First-principles data

NiAl (Pm-3m), off-center N on Ni's site / r2SCAN meta-GGA (remark: not checked against measurements) / E_f − E_f,min for N sites, Ni-rich limit bounded by zero native defect formation energy: 0.04 eV
CuAl (C2/m), interstitial N next to a vacancy of Cu, vacancy on the 4i Cu site whose nearest neighbor is Al at 2.49 Å, cell with β = 125° / RPBE (remark: not checked against measurements; a lower pair with a displaced host atom isn't counted) / E_f − E_f,min for N sites, Cu-rich limit bounded by zero native defect formation energy: 0.61 eV / E_f − E_f,min for N sites, Al-rich limit bounded by zero native defect formation energy: 0.61 eV / formation energy above that of the most favorable N site, for chemical potentials at the middle of their allowed range: 0.61 eV
Al2 Lu1 (#227), N_i-V_Lu / r2SCAN meta-GGA (remark: not checked against measurements) / E_f − E_f,min for N sites, Al-rich limit bounded by zero native defect formation energy: 0.89 eV / E_f − E_f,min for N sites, Lu-rich limit bounded by zero native defect formation energy: 3.21 eV / formation energy above that of the most favorable N site, for chemical potentials at the middle of their allowed range: 2.05 eV